Simulation summary

Mn2CaF6 (110) surface (space group P42/mnm) by r²SCAN+U => ionization potential (IP) 6.2 eV